DFT results

r2SCAN run on CrTiAs2 [P-3m1] finished: magnetization M = 0.00 μ_B/atom